Computed values

compound & symmetry & method & net magnetic moment [μB per atom] \\
\hline
monoclinic YBi₂TcO₈ & No. 12 & r²SCAN & 0.00 \\
Cs2LiScI6 & P-3m1 & r2SCAN+rVV10 & 0.00 \\
tetragonal Cu₂Al & No. 139 & r²SCAN & 0.00 \\
Rb2LiScCl6 & Fm-3m & r2SCAN+rVV10 & 0.00 \\